Calculated properties

The (11-20) surface of Si2CGe in P3m1 (6.9 Å film) was studied in DFT-PBE, where its average nearest-neighbour interatomic distance equals 2.006 Å, its extent of the slab's atomic coordinates along the surface normal equals 6.850 Å and its minimum atomic pair distance r<sub>min</sub> equals 1.832 Å.
Within DFT-PBE, the Ni<sub>4</sub>Fe<sub>3</sub>(001) surface in C2/m (film thickness 11.6 Å) is found to have an average nearest-neighbour interatomic distance of 2.448 Å, an extent of the slab's atomic coordinates along the surface normal of 10.53 Å and a minimum atomic pair distance r<sub>min</sub> of 2.405 Å.
Within DFT-PBE, the MnV(110) surface in Pm-3m (film thickness 4.1 Å) (remark: doubtful) is found to have an average nearest-neighbour interatomic distance of 2.331 Å, an extent of the slab's atomic coordinates along the surface normal of 1.957 Å and a minimum atomic pair distance r<sub>min</sub> of 2.331 Å.
the GaMnNi<sub>2</sub>(100) surface in I4/mmm (film thickness 3.7 Å) was studied in DFT-PBEsol, where its average nearest-neighbour interatomic distance equals 2.409 Å, its extent of the slab's atomic coordinates along the surface normal equals 2.216 Å and its minimum atomic pair distance r<sub>min</sub> equals 2.405 Å.
A 2D form of t-barium tetrafluorostannate (N = 2 layers) was studied in PBE+D3(BJ), where its average nearest-neighbour interatomic distance equals 2.347 Å, its thickness between the outermost atoms equals 19.22 Å and its average spacing between adjacent layers equals 10.93 Å.
the CuPt-ordered Ga<sub>0.5</sub>Al<sub>0.5</sub>As(11-20) surface in R3m (film thickness 8.1 Å) was studied in DFT-r2SCAN, where its average nearest-neighbour interatomic distance equals 2.432 Å, its extent of the slab's atomic coordinates along the surface normal equals 6.509 Å and its minimum atomic pair distance r<sub>min</sub> equals 2.419 Å.
the Zn<sub>2</sub>MgTe<sub>3</sub>(11-20) surface in P3m1 (film thickness 8.9 Å) was studied in DFT-PBE, where its average nearest-neighbour interatomic distance equals 2.656 Å, its extent of the slab's atomic coordinates along the surface normal equals 7.393 Å and its minimum atomic pair distance r<sub>min</sub> equals 2.613 Å.
the ordered Cd<sub>0.8</sub>Zn<sub>0.2</sub>S<sub>0.6</sub>Se<sub>0.4</sub>(100) surface in Imm2 (film thickness 6.2 Å) was studied in DFT-PBEsol, where its average nearest-neighbour interatomic distance equals 2.431 Å, its extent of the slab's atomic coordinates along the surface normal equals 4.702 Å and its minimum atomic pair distance r<sub>min</sub> equals 2.252 Å.